r²SCAN+U run on K2Fe(CO3)2 (space group C2/m) finished: electron occupation of the 2p subshell per oxygen atom = 4.9, mean energy of the filled oxygen 2p states measured from the valence band edge = -4.37 eV
DFT (r2SCAN) run on intermetallic Mg3Ag12Ga (space group P4/mmm) finished: electron occupation of the 4d subshell per silver atom = 9.9, occupied Ag 4d band centre relative to EF = -5.11 eV, electron occupation of the 4s subshell per gallium atom = 1.5, occupied Ga 4s band centre relative to EF = -6.32 eV, electron occupation of the 4p subshell per gallium atom = 2.7, occupied Ga 4p band centre relative to EF = -3.24 eV
r²SCAN+rVV10 run on CaAl2Br8 (space group C2/m) finished: electron occupation of the 3p subshell per aluminum atom = 1.6, electron occupation of the 4p subshell per bromine atom = 5.4, mean energy of the filled bromine 4p states measured from the valence band edge = -1.46 eV
r²SCAN+rVV10 run on ordered Ba0.25Sr0.5Ca0.25Cl2 (space group Pmmm) finished: electron occupation of the 5p subshell per barium atom = 6.0, mean energy of the filled barium 5p states measured from the valence band edge = -10.35 eV, electron occupation of the 3p subshell per chlorine atom = 5.8, mean energy of the filled chlorine 3p states measured from the valence band edge = -1.33 eV
DFT (r2SCAN) run on intermetallic CuAg8 (space group C2/m) finished: electron occupation of the 3d subshell per copper atom = 9.8, occupied Cu 3d band centre relative to EF = -2.39 eV, electron occupation of the 4d subshell per silver atom = 9.9, occupied Ag 4d band centre relative to EF = -4.81 eV
DFT (r2SCAN) run on Pa2CH2 (space group P-3m1) finished: electron occupation of the 6d subshell per protactinium atom = 2.8, electron occupation of the 5f subshell per protactinium atom = 1.5, occupied Pa 5f band centre relative to EF = -1.61 eV, electron occupation of the 2p subshell per carbon atom = 2.9, occupied C 2p band centre relative to EF = -2.75 eV, electron occupation of the 1s subshell per hydrogen atom = 1.0
DFT (r2SCAN) run on intermetallic TaV2Ga2 (space group P4/mbm) finished: electron occupation of the 5d subshell per tantalum atom = 4.0, occupied Ta 5d band centre relative to EF = -1.91 eV, electron occupation of the 3d subshell per vanadium atom = 4.0, occupied V 3d band centre relative to EF = -1.52 eV, electron occupation of the 4s subshell per gallium atom = 1.1, occupied Ga 4s band centre relative to EF = -7.25 eV
DFT (r2SCAN) run on intermetallic RhCu3Ga3 (space group P63/m) finished: electron occupation of the 4d subshell per rhodium atom = 8.4, occupied Rh 4d band centre relative to EF = -2.85 eV, electron occupation of the 3d subshell per copper atom = 9.7, occupied Cu 3d band centre relative to EF = -3.43 eV, electron occupation of the 4s subshell per gallium atom = 1.1, occupied Ga 4s band centre relative to EF = -7.29 eV
r²SCAN+rVV10 run on AlCu2GeTe4 (space group I-42m) finished: electron occupation of the 3d subshell per copper atom = 9.8, occupied Cu 3d band centre relative to EF = -2.66 eV, electron occupation of the 3p subshell per aluminum atom = 1.8, electron occupation of the 4s subshell per germanium atom = 1.8, occupied Ge 4s band centre relative to EF = -8.38 eV, electron occupation of the 4p subshell per germanium atom = 2.2
DFT (r2SCAN) run on Fr2YbF4 (francium ytterbium fluoride) (space group I4/mmm) finished: electron occupation of the 5d subshell per ytterbium atom = 0.8, occupied Yb 5d band centre relative to EF = -8.76 eV, electron occupation of the 4f subshell per ytterbium atom = 13.8, occupied Yb 4f band centre relative to EF = -0.30 eV, electron occupation of the 2p subshell per fluorine atom = 5.7, occupied F 2p band centre relative to EF = -7.60 eV
DFT (r2SCAN) run on YScIrO6 (yttrium scandium iridium oxide) (space group P-31c) finished: electron occupation of the 4d subshell per yttrium atom = 1.1, mean energy of the filled yttrium 4d states measured from the valence band edge = -3.40 eV, electron occupation of the 3d subshell per scandium atom = 1.2, mean energy of the filled scandium 3d states measured from the valence band edge = -3.32 eV, electron occupation of the 5d subshell per iridium atom = 6.0, mean energy of the filled iridium 5d states measured from the valence band edge = -5.11 eV
r²SCAN+U run on BrCs2F6W (space group C2/m) finished: electron occupation of the 2p subshell per fluorine atom = 5.5, mean energy of the filled fluorine 2p states measured from the valence band edge = -5.14 eV